1. α-Al$_2$O$_3$ with a fluorinated (0001) facet carrying bridging fluorine at an areal density of 15.3 nm⁻², surface Al atom (bonded to 2 F and 3 O, and to Si of the adsorbate; 0.7 Å below the adsorbate-free surface's top heavy atom) beside reacted SiH2 (turned into FH2Si (with F from the slab, on Al)), areal coverage of 0.73 per square nanometer: r2SCAN ΔSCF on r2SCAN+rVV10 geometries (remark: its lab check passed, but had no case like this; its calibration, in a metal, may not carry over; other products may be lower) core-level Al 2p3/2 binding energy (from the vacuum level of the adsorbate-free surface, calibrated to one measured line) 80.96 eV